First-principles data

formula	symmetry	case	method	remark	result
monoclinic-phase HfO2(001) capacitor with Ti3AlC(001) electrodes	-	O atom (bonded to 3 Hf at 2.06 to 2.11 Å; 4.9 Å into the monoclinic HfO2(001) from the electrode's outer plane) in a stack	PBEsol ΔSCF on r2SCAN geometries	atoms' shifts narrowly missed their lab check; one small model of the interface; the stack's own moments are left out; the shift's zero is unsure by a few tenths of an eV	core-level shift (CLS) of O 1s from its mean binding energy in (001)-oriented monoclinic HfO2 between 3 and 5.5 Å from the metal -0.03 eV; initial-state part of ΔEB(O 1s) w.r.t. the mean EB of sites 3–5.5 Å from the metal in monoclinic HfO2(001) -0.07 eV; screening part of the O 1s CLS vs. the mean line in m-HfO2(001) at 3–5.5 Å from the metal 0.04 eV
the aqueous conversion of [SbCl3(H2O)] (seesaw, singlet) to [SbCl3] (trigonal pyramidal, singlet)	-	balanced by liquid water	ωB97M-V/SMD//B3LYP-D4 with no outer waters	not checked against measurements	standard Gibbs free energy change at 25 °C -2.2 kJ mol⁻¹
antiferroelectric PbZrO3	-	yttrium on the zirconium site, in the growth that favours it most, with chemical potentials relative to the elements of -8.3 eV for Y and -9.04 eV for Zr	r2SCAN with HSE06 band edges	not checked against measurements	energy of formation for net charge -1 with the electron chemical potential at the VBM 2.07 eV; E_form (EF at midgap) 0.14 eV
La/Ta co-substituted Pca2₁ Hf0.5Zr0.5O2 (La on 3.12% of cation sites, Ta on 3.12% of cation sites)	-	stress-free, one quasi-random Hf15Zr15LaTaO64 cell, single domain, axis 1 the long one and 3 along the polarization as counted from fluorite	DFT-HSE06	not checked against measurements	elastic modulus C44 92 GPa; elastic modulus C55 81 GPa; elastic modulus C66 123 GPa
short-circuited Al(110)/wurtzite AlN(0001)/Al(110) capacitor	-	8 cation planes thick, fcc Al strained to fit the film, abrupt single-domain model	TASK on r2SCAN+rVV10 geometries	the same calculation in HSE06 missed its lab check	electron barrier height for polarization directed away from the interface 3.17 eV; electron barrier Φe at the interface with positive bound polarization charge 3.27 eV; p-type Schottky barrier with polarisation pointing away from the interface 2.83 eV; hole Schottky barrier height with polarization pointing toward the interface 2.73 eV
the gas-phase dissociative ionization e⁻ + ReO(OMe) → Re(OMe)⁺ + O + 2 e⁻	-	-	B2GP-PLYP-D3(BJ)//ωB97X-D3(BJ)	not checked against measurements	thermochemical threshold at 0 K 14.51 eV
the reaction CHC* → C2* + H* on Co/Si-terminated CoSi2(110)	-	-	rev-vdW-DF2	not checked against measurements	reaction energy E_rxn, non-interacting separate adsorbates 0.43 eV
monoclinic HfO2	P21/c	vacancy of O, charge -1, spin 1/2, on the O site with 4 Hf at a mean 2.20 Å, about C1 symmetry, nucleus: Hf with 7 O at 2.04 to 2.26 Å, 5.75 Å from the atom with the most spin	r2SCAN on HSE06 geometries	hardly checked against measurements for such a metal; the orbital term is left out, and may be large; the isotropic part lacks core polarization	Hf-177 isotropic HFCC 18.5 MHz; ¹⁷⁷Hf anisotropic hyperfine parameter b (A∥ = a + 2b) -0.50 MHz
low-density non-crystalline InGaZnO4 (mass density 5.53 g/cm³)	-	O atom (bonded to 2 In, 1 Ga and 1 Zn at 1.90 to 2.40 Å), defect-free, quenched sample 1	HSE06 on r2SCAN geometries	such values missed their lab check; a learned potential made the glass	nuclear quadrupole coupling constant C_Q of ¹⁷O 3.04 MHz
a-GaZnO (Ga:Zn = 1:5)	-	Ga atom (neighbours O at 1.83, 1.86, 1.86 and 1.89 Å; nearest metal Zn at 2.83 Å), defect-free, quenched sample 2	LAK ΔSCF on r2SCAN geometries	not checked against measurements; a learned potential made the glass	EB(Ga 2p) − ⟨EB(Ga 2p, defect-free film)⟩ 0.09 eV
dissociation of adsorbed HCO into CH* and O* on Al-terminated Al3Ta(110)	-	-	harmonic transition-state theory on r2SCAN+rVV10//rev-vdW-DF2	the same calculation in rev-vdW-DF2 missed its lab check on barriers	log10 of the forward rate constant in s⁻¹ at 200 °C 12.2; log10 of the forward rate constant in s⁻¹ at 300 °C 12.4; log10 of the forward rate constant in s⁻¹ at 400 °C 12.5; log10(k_rev/s⁻¹) at 300 °C, per site at unit coverages -3.0
isolated neutral B–Sc diatomic system	-	lowest electronic state found, the interaction energy over the bare nuclei's repulsion	scalar-relativistic r2SCAN	not checked against measurements	Coulomb screening function at an internuclear distance of 0.8 Å 0.0316; Coulomb screening function at an internuclear distance of 0.9 Å 0.0204; Coulomb screening function at an internuclear distance of 1 Å 0.0130; Coulomb screening function at an internuclear distance of 1.1 Å 0.00839; Coulomb screening function at an internuclear distance of 1.2 Å 0.00541; Coulomb screening function at an internuclear distance of 1.3 Å 0.00332